Computed values

Calculations on the gas-phase ion-pair formation e⁻ + Fe(CO)4(NCMe) → Fe(CO)3(NCMe)⁻ (rearranged) + CO⁺ + e⁻ (NCMe: acetonitrile) with B2GP-PLYP-D3(BJ)//ωB97X-D3(BJ) (remark: not checked against measurements; the double hybrid and the other functionals disagree; spin-contaminated) yield a thermochemical threshold energy at 0 K of 15.74 eV.
With HSE06 hybrid DFT, we obtain for Nb on Hf's site next to interstitial O in monoclinic HfO2 (P21/c) (charge -2, spin 1/2, about C1 symmetry, nucleus: Nb with 8 O at 2.03 to 2.37 Å, part of the defect and with the most spin) (remark: transition-metal guests' couplings missed their lab check; the orbital term is left out, and may be large) an axial ⁹³Nb hyperfine coupling b (A∥ = a + 2b) of 99.3 MHz.
With PBEsol ΔSCF on r2SCAN+rVV10 geometries, we obtain for a surface Zn atom (bonded to 3 O, and to S of the adsorbate; 1.4 Å below the adsorbate-free surface's top heavy atom) beside intact adsorbed H2S on hydroxylated wurtzite ZnO(0001), with 5.6 bridging OH per nm² (coverage 0.92 per nm²) (remark: its lab check passed, but had no case like this; the slab has an unscreened polarization field; the slab's own field lowers the top's lines by roughly 0.2 eV against the substrate's; at best metastable, as a reacted form is lower; a bond of the surface opens) a core-level Zn 2p3/2 binding-energy shift (relative to the substrate's own line) of 0.41 eV.
With optB88-vdW on rev-vdW-DF2 geometries, we obtain for an ordered monolayer of the sulfonic acid C18H38O3S (R-SO3H → RSO3* + ½ H2, R = octadecyl) on unmodified TiN (100) surface (surface density 3.74 molecules per nm², 1 in each cell) (remark: not checked against measurements; noisy by about 0.05 eV) a work function of the uncoated surface of 3.20 eV.